First-principles data

bare Ru(0001) versus amorphous Al2O3 with 7.2 OH per nm², initial uptake of isopropoxodimethylaluminium after the inhibitor bis(dimethylamino)dimethylsilane (100 Pa; a layer with a one-molecule gap in each cell wherever it stays), precursor at 10 Pa; transition-state theory on r²SCAN+rVV10 (no better than guessing on published processes) (remark: this method missed its lab check on sticking probabilities; first steps on ideal surfaces, not a film's selectivity; one patch of a glass that a learned potential made; the slab has a lower form; this approach missed its lab check on selectivity; uptake on Ru(0001) may be too high); log10 of the uptake rate on Ru(0001) over that on Al2O3 (150 °C): 0.0